At the MN15 level, Sc2InAlN4 (scandium indium aluminum nitride) [Pm, monoclinic] (+1.5% biaxial strain in the (010) plane, other dimensions held) shows a calculated bandgap energy of 4.33 eV.
At the r2SCAN level, intermetallic Zn3Al [C2/m, monoclinic] (remark: without LO-TO splitting) shows a maximum zone-center phonon frequency (no LO-TO splitting) of 288 cm⁻¹.